Computed values

crystal, symmetry, system, functional, remark, result
amorphous In-Zn oxide (In:Zn = 1:2), -, "In atom (neighbours O at 2.11, 2.11, 2.14 and 2.19 Å; H at 1.88 Å; nearest metal Zn at 2.88 Å; 1.88 Å from the defect) at interstitial H (charge -1; as H on metal; nearest metals In at 1.9 Å, Zn at 2.0 Å, In at 2.2 Å, In at 3.2 Å and In at 3.2 Å)", r2SCAN ΔSCF, "not checked against measurements; a learned potential made the glass; usually not the lowest form at this charge; without the cell's charged background, about 0.2 eV higher per unit of positive charge", "In 3d chemical shift in binding energy, referenced to the average of all In sites in the defect-free film -0.19 eV"
InGaZnO4 in the amorphous state, -, "In atom (with a share of the trapped electrons; neighbours O at 2.10, 2.28 and 2.30 Å; nearest metal Zn at 2.63 Å; 2.08 Å from the defect) at an O vacancy holding one H (charge -1; as H on metal; the missing O was bonded to 2 In and 2 Zn; nearest metals Zn at 1.8 Å, Zn at 2.0 Å, In at 2.1 Å, In at 2.6 Å and Zn at 3.8 Å)", r2SCAN ΔSCF, "not checked against measurements; a learned potential made the glass; it may ionize in a larger cell; metals trap two of the electrons, and in HSE06 such forms are almost never as stable as charge +1; without the cell's charged background, about 0.2 eV higher per unit of positive charge", "In 3d chemical shift in binding energy, referenced to the average of all In sites in the defect-free film -0.68 eV"
"amorphous multicomponent oxide with In, Ga and Zn cations in a mole ratio of 2:1:1", -, "In atom (with a share of the trapped electrons; neighbours O at 2.11, 2.16, 2.27 and 2.48 Å; nearest metal In at 2.82 Å; 3.01 Å from the defect) at an O vacancy (charge 0; the missing O was bonded to 2 In, 1 Ga and 1 Zn; nearest metals Ga at 2.2 Å, Zn at 2.2 Å, In at 2.3 Å, In at 2.6 Å and In at 3.0 Å)", HSE06 ΔSCF on r2SCAN geometries, not checked against measurements; a learned potential made the glass; includes a lasting rearrangement of the glass, "In 3d chemical shift in binding energy, referenced to the average of all In sites in the defect-free film -0.56 eV"
a-InGaO (In:Ga = 1:2), -, "In atom (neighbours O at 2.06, 2.11, 2.13, 2.15 and 2.22 Å; nearest metal Ga at 2.99 Å), defect-free, quenched sample 5", LAK ΔSCF on r2SCAN geometries, not checked against measurements; a learned potential made the glass, "In 3d chemical shift in binding energy, referenced to the average of all In sites in the defect-free film 0.24 eV"
zinc-blende ZnSe, F-43m, "Al on Zn's site next to In on Zn's site, charge 0, atom: In with 4 Se at 2.67 to 3.35 Å, 1 Al at 2.76 Å and 2 Zn at 3.23 Å, part of the defect", r2SCAN ΔSCF, "such values missed their lab check, which had only other elements", "In 3d binding energy minus that of indium substituting for zinc in charge state +1 -1.55 eV; initial-state term of ΔEB(In 3d) (reference: In on the Zn site, defect charge +1) -1.47 eV; core-hole screening contribution to the In 3d binding-energy shift with respect to substitutional In_Zn with charge +1 -0.08 eV"
a-InGaO (In:Ga = 3:1), -, "In atom (with a share of the trapped electrons; neighbours O at 2.06, 2.13, 2.23 and 2.27 Å; nearest metal In at 2.71 Å; 2.03 Å from the defect) at an O vacancy with one H 3.7 Å away (charge -1; as H on metal; the missing O was bonded to 2 In and 1 Ga; the metals nearest to the vacant site are In at 2.0 Å, In at 2.0 Å, In at 3.4 Å, In at 3.4 Å and In at 3.5 Å)", LAK ΔSCF on r2SCAN geometries, "not checked against measurements; a learned potential made the glass; metals trap two of the electrons, and in HSE06 such forms are almost never as stable as charge +1; without the cell's charged background, about 0.2 eV higher per unit of positive charge", "In 3d chemical shift in binding energy, referenced to the average of all In sites in the defect-free film -0.33 eV"
a-InZnO (In:Zn = 5:1), -, "In atom (neighbours O at 2.06, 2.10, 2.12, 2.14 and 2.32 Å; nearest metal In at 3.16 Å; 2.47 Å from the defect) at an O vacancy (charge +2; the missing O was bonded to 3 In; nearest metals In at 2.3 Å, In at 2.5 Å, In at 2.8 Å, In at 3.2 Å and In at 3.2 Å)", r2SCAN ΔSCF, "not checked against measurements; a learned potential made the glass; without the cell's charged background, about 0.2 eV higher per unit of positive charge", "In 3d chemical shift in binding energy, referenced to the average of all In sites in the defect-free film 0.59 eV"
"amorphous multicomponent oxide with In, Ga and Zn cations in a mole ratio of 2:3:1", -, "In atom (neighbours O at 2.08, 2.10 and 2.11 Å; H at 1.77 and 2.19 Å; nearest metal Ga at 3.19 Å; 1.77 Å from the defect) at an O vacancy holding two H (charge 0; as two H on metals; the missing O was bonded to 1 In and 2 Ga; nearest metals In at 1.9 Å, Ga at 2.0 Å, Ga at 2.5 Å, Ga at 3.2 Å and Ga at 3.6 Å)", LAK ΔSCF on r2SCAN geometries, not checked against measurements; a learned potential made the glass; includes a lasting rearrangement of the glass, "In 3d chemical shift in binding energy, referenced to the average of all In sites in the defect-free film 0.04 eV"
amorphous In-Ga-Zn oxide (In:Ga:Zn = 3:1:2), -, "In atom (neighbours O at 2.02, 2.10, 2.18 and 2.49 Å; H at 1.70 Å; nearest metal In at 3.19 Å; 1.7 Å from the defect) at an O vacancy with one H 2.3 Å away (charge -1; as H on metal; the missing O was bonded to 3 In and 1 Ga; the metals nearest to the vacant site are Ga at 1.8 Å, In at 2.1 Å, In at 2.3 Å, In at 2.7 Å and Zn at 3.0 Å)", r2SCAN ΔSCF, "not checked against measurements; a learned potential made the glass; the structure isn't a minimum in HSE06; it may ionize in a larger cell; metals trap two of the electrons, and in HSE06 such forms are almost never as stable as charge +1; without the cell's charged background, about 0.2 eV higher per unit of positive charge", "In 3d chemical shift in binding energy, referenced to the average of all In sites in the defect-free film -0.09 eV"
amorphous In-Ga-Zn oxide (In:Ga:Zn = 10:1:1), -, "In atom (with a share of the trapped electrons; neighbours O at 2.14, 2.14, 2.17 and 2.20 Å; nearest metal Ga at 2.76 Å; 1.41 Å from the defect) at an O vacancy (charge 0; the missing O was bonded to 2 In, 1 Ga and 1 Zn; nearest metals In at 1.4 Å, Ga at 1.7 Å, In at 2.5 Å, Zn at 2.6 Å and In at 3.5 Å)", HSE06 ΔSCF on r2SCAN geometries, not checked against measurements; a learned potential made the glass, "In 3d chemical shift in binding energy, referenced to the average of all In sites in the defect-free film -0.68 eV"
"amorphous multicomponent oxide with In, Ga and Zn cations in a mole ratio of 3:1:1", -, "In atom (neighbours O at 2.06, 2.06, 2.10, 2.13 and 2.33 Å; nearest metal Ga at 3.00 Å), defect-free, quenched sample 5", HSE06 ΔSCF on r2SCAN geometries, not checked against measurements; a learned potential made the glass, "In 3d chemical shift in binding energy, referenced to the average of all In sites in the defect-free film -0.06 eV"
wurtzite gallium mononitride, -, "In(Ga)-Li(i) pair, charge +1, atom: In with 4 N at 2.10 to 2.12 Å, part of the defect", HSE06 ΔSCF on r2SCAN geometries, "such values missed their lab check, which had only other elements", In 3d binding energy minus that of indium substituting for gallium in charge state 0 0.41 eV
a-InGaO (In:Ga = 1:5), -, "In atom (with a share of the trapped electrons; neighbours O at 2.16, 2.19, 2.48 and 2.56 Å; nearest metal Ga at 2.61 Å; 1.82 Å from the defect) at an O vacancy with one H 3.2 Å away (charge -1; as H on metal; the missing O was bonded to 3 Ga; the metals nearest to the vacant site are Ga at 1.6 Å, In at 1.8 Å, Ga at 2.1 Å, Ga at 3.1 Å and Ga at 3.4 Å)", r2SCAN ΔSCF, "not checked against measurements; a learned potential made the glass; metals trap two of the electrons, and in HSE06 such forms are almost never as stable as charge +1; without the cell's charged background, about 0.2 eV higher per unit of positive charge", "In 3d chemical shift in binding energy, referenced to the average of all In sites in the defect-free film -0.62 eV"
"amorphous multicomponent oxide with In, Ga and Zn cations in a mole ratio of 4:1:1", -, "In atom (with a share of the trapped electrons; neighbours O at 2.12, 2.15 and 2.21 Å; nearest metal In at 2.99 Å; 1.71 Å from the defect) at an O vacancy with one H 4.0 Å away (charge -1; as H on metal; the missing O was bonded to 4 In; the metals nearest to the vacant site are In at 1.7 Å, In at 1.9 Å, In at 2.0 Å, Zn at 3.7 Å and Ga at 3.8 Å)", r2SCAN ΔSCF, "not checked against measurements; a learned potential made the glass; metals trap two of the electrons, and in HSE06 such forms are almost never as stable as charge +1; without the cell's charged background, about 0.2 eV higher per unit of positive charge", "In 3d chemical shift in binding energy, referenced to the average of all In sites in the defect-free film -0.16 eV"
monoclinic gallium sesquioxide, -, "Al(Ga)-In(Ga) pair, charge 0, on the Ga site with 6 O at 1.94 to 2.07 Å, atom: In with 6 O at 2.07 to 2.21 Å, part of the defect", PBEsol ΔSCF on r2SCAN geometries, "such values missed their lab check, which had only other elements", In 3d binding energy minus that of indium substituting for gallium in charge state 0 0.03 eV
a-InZnO (In:Zn = 2:1), -, "In atom (with a share of the trapped electrons; neighbours O at 2.06, 2.13, 2.19 and 2.28 Å; nearest metal In at 2.78 Å; 1.75 Å from the defect) at an O vacancy holding one H (charge -1; as H on metal; the missing O was bonded to 3 In; nearest metals In at 1.7 Å, In at 1.9 Å, In at 2.2 Å, In at 3.3 Å and In at 3.7 Å)", r2SCAN ΔSCF, "not checked against measurements; a learned potential made the glass; it may ionize in a larger cell; metals trap two of the electrons, and in HSE06 such forms are almost never as stable as charge +1; without the cell's charged background, about 0.2 eV higher per unit of positive charge", "In 3d chemical shift in binding energy, referenced to the average of all In sites in the defect-free film -0.39 eV"
amorphous Al2O3 on amorphous InGaZnO4, -, added In atom (bonded to 4 O at 2.00 to 2.20 Å; 1.4 Å into the amorphous Al2O3 from the interface) at In on Al's site (charge 0; 1.4 Å into the amorphous Al2O3 from the interface) in a stack, PBEsol ΔSCF on HSE06 geometries, atoms' shifts narrowly missed their lab check; one small model of the interface; includes a wider rearrangement of the stack; atoms move off their sites; the band offset between the layers probably has the wrong sign, "ΔBE(In 3d) vs. the interior mean of defect-free amorphous InGaZnO4 0.55 eV; initial-state contribution to the In 3d core-level shift relative to the mean line position inside defect-free amorphous InGaZnO4 0.28 eV; In 3d CLS, screening part (ref. mean line inside defect-free a-InGaZnO4) 0.27 eV"
"amorphous multicomponent oxide with In, Ga and Zn cations in a mole ratio of 2:1:3", -, "In atom (neighbours O at 2.05, 2.11, 2.13, 2.18 and 2.23 Å; nearest metal Zn at 3.22 Å; 2.33 Å from the defect) at an O vacancy (charge +2; the missing O was bonded to 3 In and 1 Ga; nearest metals In at 2.2 Å, In at 2.3 Å, In at 2.5 Å, Ga at 2.6 Å and Ga at 3.1 Å)", LAK ΔSCF on r2SCAN geometries, "not checked against measurements; a learned potential made the glass; without the cell's charged background, about 0.2 eV higher per unit of positive charge", "In 3d chemical shift in binding energy, referenced to the average of all In sites in the defect-free film 0.10 eV"
"amorphous multicomponent oxide with In, Ga and Zn cations in a mole ratio of 5:1:6", -, "In atom (with a share of the trapped electrons; neighbours O at 2.10, 2.32, 2.35, 2.39 and 2.47 Å; nearest metal Zn at 2.72 Å; 2.86 Å from the defect) at interstitial H (charge -1; as a hydroxyl; nearest metals Zn at 2.6 Å, In at 2.7 Å, Ga at 2.8 Å, In at 2.9 Å and In at 2.9 Å)", r2SCAN ΔSCF, "not checked against measurements; a learned potential made the glass; it may ionize in a larger cell; metals trap two of the electrons, and in HSE06 such forms are almost never as stable as charge +1; without the cell's charged background, about 0.2 eV higher per unit of positive charge", "In 3d chemical shift in binding energy, referenced to the average of all In sites in the defect-free film -0.55 eV"
"amorphous multicomponent oxide with In, Ga and Zn cations in a mole ratio of 3:2:1", -, "In atom (with a share of the trapped electrons; neighbours O at 2.21, 2.29, 2.35, 2.39 and 2.44 Å; nearest metal In at 3.02 Å; 3.25 Å from the defect) at an O vacancy holding one H (charge -1; as H on metal; the missing O was bonded to 2 In, 1 Ga and 1 Zn; nearest metals Zn at 1.8 Å, Ga at 2.0 Å, In at 2.2 Å, In at 2.6 Å and In at 3.3 Å)", r2SCAN ΔSCF, "not checked against measurements; a learned potential made the glass; it may ionize in a larger cell; metals trap two of the electrons, and in HSE06 such forms are almost never as stable as charge +1; includes a lasting rearrangement of the glass; without the cell's charged background, about 0.2 eV higher per unit of positive charge", "In 3d chemical shift in binding energy, referenced to the average of all In sites in the defect-free film -0.25 eV"
amorphous In-Ga oxide (In:Ga = 2:1), -, "In atom (with a share of the trapped electrons; neighbours O at 2.14, 2.19, 2.23, 2.27 and 2.44 Å; nearest metal Ga at 3.14 Å; 2.06 Å from the defect) at an O vacancy (charge 0; the missing O was bonded to 2 In and 2 Ga; nearest metals Ga at 1.6 Å, In at 2.1 Å, Ga at 2.2 Å, In at 2.4 Å and Ga at 3.4 Å)", HSE06 ΔSCF on r2SCAN geometries, not checked against measurements; a learned potential made the glass; the structure isn't a minimum in HSE06, "In 3d chemical shift in binding energy, referenced to the average of all In sites in the defect-free film -0.08 eV"